W2AlInO8 (Cm) / HISS / elastic Debye temperature θD: 586.0 K